Computed values

Task: estimate the DFT (LDA) result for NiS2 [P-3m1] (remark: doubtful: it relaxed to a cell whose proportions differ from the given one's by over 8%).
Answer: ΔE_f -0.49 eV atom⁻¹
As measured, NiS2 (Pa-3) has a formation enthalpy of -0.46255 eV/atom (298 K).

Q: What does hybrid DFT (HSE06) give for CaCd [Fd-3m] (remark: doubtful: it includes the strain energy of another functional's geometry)?
A: The ΔE_f is -0.21 eV atom⁻¹.

Q: What does DFT (PBEsol) give for LiIn3As2S2 [P-4m2]?
A: The ΔE_f is -0.55 eV atom⁻¹.

Task: estimate the rev-vdW-DF2 result for ordered NiSe₁.₅S₀.₅ [C2/m] (C2/m ordered phase, 42% dissimilar pairs).
Answer: ΔE_f -0.33 eV atom⁻¹

Q: What does DFT (r2SCAN) give for AgCuBr₆ [R-3]?
A: The ΔE_f is -0.26 eV atom⁻¹.

Task: estimate the PET-MAD-S 1.6 (machine-learned potential) result for BaPtGe [P2₁3].
Answer: ΔE_f -1.03 eV atom⁻¹

Task: estimate the DFT (LDA) result for Cu₄FeSi₂S₇ [C2] (remark: not the ground state; doubtful: it includes the strain energy of another functional's geometry).
Answer: ΔE_f -0.50 eV atom⁻¹

Q: What does SevenNet-l3i5 (machine-learned potential) give for Rh₂₁PdPt₂ [Immm]?
A: The ΔE_f is 0.00 eV atom⁻¹.

Task: estimate the DFT (r2SCAN) result for V3Mo3Sb2 [R32].
Answer: ΔE_f -0.15 eV atom⁻¹

Q: What does DFT (r2SCAN) give for FeTi₂Si₂ [P4/mbm] (remark: doubtful)?
A: The ΔE_f is -0.66 eV atom⁻¹.

Q: What does PET-OMat-S (machine-learned potential) give for ZnY₂Cu₂ [P4/mbm]?
A: The ΔE_f is -0.29 eV atom⁻¹.

Q: What does MS-PBEl give for Ba2TaGeO6 [P4/mmm]?
A: The ΔE_f is -2.51 eV atom⁻¹.

Q: What does AM05 give for Cs₂MgCdAg₂S₄ [C222] (remark: doubtful: it includes the strain energy of another functional's geometry)?
A: The ΔE_f is -0.90 eV atom⁻¹.

Task: estimate the mBEEF result for tetragonal YBa₂Cu₃O₆ [P4/mmm] (remark: doubtful: it includes the strain energy of another functional's geometry).
Answer: ΔE_f -2.13 eV atom⁻¹

Q: What does MS0 give for ordered NaBr₀.₅I₀.₅ [Imma]?
A: The ΔE_f is -1.61 eV atom⁻¹.

Task: estimate the DFT (r2SCAN) result for Pb₃HgTe₄ [P1] (P1 ordered phase, 46% dissimilar pairs).
Answer: ΔE_f -0.38 eV atom⁻¹

Q: What does SevenNet-l3i5 (machine-learned potential) give for Ga₂SiO [I-42d]?
A: The ΔE_f is -0.45 eV atom⁻¹.

Task: estimate the PET-MAD-S 1.6 (machine-learned potential) result for K₃RbCl₈F₄ [I4/mmm].
Answer: ΔE_f -1.55 eV atom⁻¹

Q: What does DFT (PBEsol) give for Sc₄Bi₂PSe [P4/mmm]?
A: The ΔE_f is -1.06 eV atom⁻¹.

Task: estimate the DFT (PBEsol) result for Ba₄CuAgO₈ [Cmmm].
Answer: ΔE_f -1.79 eV atom⁻¹

Task: estimate the DFT (r2SCAN) result for Ba₂LaNbO₆ [C2/m] (remark: doubtful: it includes the strain energy of another functional's geometry).
Answer: ΔE_f -3.28 eV atom⁻¹

Task: estimate the SevenNet-l3i5 (machine-learned potential) result for ordered MgP₀.₅Sb₁.₅ [Cmc2₁].
Answer: ΔE_f -0.04 eV atom⁻¹

Q: What does MACE-MPA-0 (machine-learned potential) give for Hf₃SiO₈ [I-42m]?
A: The ΔE_f is -3.49 eV atom⁻¹.

Task: estimate the DFT (r2SCAN) result for Sc₂Fe₂CSn₂ [C2/m] (magnetic ordering: ferromagnetic).
Answer: ΔE_f -0.38 eV atom⁻¹

Q: What does DFT (r2SCAN) give for KAgO2 [C2/m]?
A: The ΔE_f is -0.81 eV atom⁻¹.

Q: What does SevenNet-0+D3(BJ) (machine-learned potential) give for C5H13Cl3N2Mg [P21]?
A: The ΔE_f is -0.54 eV atom⁻¹.

Task: estimate the hybrid DFT (HSE06) result for CoCu₄Al₅ [C2/m].
Answer: ΔE_f -0.21 eV atom⁻¹

Task: estimate the GAM result for Ca₂BiInS₅ [Cmc2₁] (remark: doubtful: it includes the strain energy of another functional's geometry).
Answer: ΔE_f -0.91 eV atom⁻¹

Q: What does DFT (r2SCAN) give for Ru4NbC3N2 [R-3m]?
A: The ΔE_f is 0.37 eV atom⁻¹.

Q: What does DFT (PBEsol) give for NiGaO₃ [P6₃/mmc]?
A: The ΔE_f is -1.28 eV atom⁻¹.

Q: What does DFT (r2SCAN) give for In₂Ga₂B₄AsP₇ [P1] (P1 ordered phase, 17% dissimilar pairs) (remark: doubtful: a label or description may not fit the structure that was computed)?
A: The ΔE_f is -0.19 eV atom⁻¹.

Q: What does vdW-DF3-opt2 give for HfPtS₃Te [P3m1]?
A: The ΔE_f is -1.00 eV atom⁻¹.